Simulation summary

crystal  symmetry  case  functional  remark  surface energy [J/m2]
Na2Cu2ZrS4  C2/m  (010) surface, 7.4 Å film  HSE06  -  0.61
Al3Cu2Sr4  C2/m  (110) surface, 7.8 Å film  PBEsol  -  0.72
AlGaAsSb  Pmc21  (010) surface, 14.4 Å film  WC  doubtful: it includes the strain energy of another functional's geometry  0.52
NbMo2  I4/mmm  (110) surface, 11.2 Å film  SevenNet-l3i5 (machine-learned potential)  -  2.28
AuCo2Zr2  P4/mbm  (100) surface, 10.4 Å film  MACE-MPA-0 (machine-learned potential)  -  1.86
Ta8Ag  I4/mmm  (100) surface, 9.6 Å film  PBEsol  -  3.30
Rb2PdCl3I  Amm2  (110) surface, 8.2 Å film  r²SCAN+rVV10  -  0.27
Ba4AuAg2  C2/m  (110) surface, 13.8 Å film  PBEsol  -  0.54
Sn2Ti6O  P-3m1  (0001) surface, 4.7 Å film  HSE06  doubtful: it includes the strain energy of another functional's geometry  1.95
CoCeSb2  P4/nmm  (100) surface, 6.5 Å film  r²SCAN  doubtful: it includes the strain energy of another functional's geometry  1.07
SnZr2  Pnma  (100) surface, 8.9 Å film  r²SCAN  -  1.68
In4NiSr  Cmcm  (110) surface, 12.9 Å film  PBEsol  -  0.88
ZnZr2N  Cmcm  (100) surface, 8.1 Å film  r²SCAN+SOC  -  2.10
In2GaP2Sb  Cm  (010) surface, 6.3 Å film  HSE06  -  0.58
Ga6NiLa2  Fm-3m  (111) surface, 10.2 Å film  BEEF-vdW  doubtful: it includes the strain energy of another functional's geometry  1.11
Au2YMg2  I4/mmm  (100) surface, 8.1 Å film  HSE06  doubtful: it includes the strain energy of another functional's geometry  0.95
AgTeI  C2/m  (010) surface, 10.5 Å film  HSE06  doubtful: it includes the strain energy of another functional's geometry  0.36
FeYGe  I4/mmm  (100) surface, 4.0 Å film  HSE06  doubtful: it includes the strain energy of another functional's geometry  1.37
Pb4Cd2Se5Te  P-3m1  (10-10) surface, 7.4 Å film  PET-OMAD-S (machine-learned potential)  -  0.43
CrBO4  I-4  (100) surface, 4.6 Å film  r²SCAN+rVV10  doubtful: it includes the strain energy of another functional's geometry  0.66
In8Au  I4/mmm  (100) surface, 9.8 Å film  HISS  doubtful: it includes the strain energy of another functional's geometry  0.36
IrRuLaP2  P4/nmm  (100) surface, 4.2 Å film  r²SCAN+SOC  doubtful: it includes the strain energy of another functional's geometry  1.45
W4VSi3  I4/mcm  (101) surface, 8.6 Å film  HSE06  doubtful: it includes the strain energy of another functional's geometry  2.61
PtIrBa6  R-3  (11-20) surface, 7.6 Å film  PET-OMat-S (machine-learned potential)  -  0.34